First-principles data

A neutral Y vacancy in YMo2Si2C in P4/mmm (48-atom cell) was studied in r²SCAN, where its density of states within about 0.4 eV of the Fermi level equals 0.474 states/eV per atom.

Within r2SCAN+SOC, the (100) surface of ScSeS in P-1 (11.2 Å film) (remark: doubtful: the k-mesh, or the interpolation on it, may be too coarse) is found to have a calculated smallest direct gap of 0.851 eV.